According to r2SCAN+rVV10 with HSE06 band edges, the Ni(111)/In4Se3(010) contact (remark: this method failed a lab check: a barrier's change between two metals on one substrate) has an electron Schottky barrier of 0.01 eV and a hole Schottky barrier of 0.61 eV.
At the r2SCAN+rVV10 with HSE06 band edges level, the tetragonal MoO2(001)/NaYS2(10-14) contact (remark: this method failed a lab check: a barrier's change between two metals on one substrate) shows an electron Schottky barrier of 1.61 eV and a hole Schottky barrier of 1.57 eV.